First-principles data

fct PtFe(110) surface, 11.4-Å-thick slab
functional: GGA-PBEsol
net magnetic moment μ: 1.64 Bohr magnetons per atom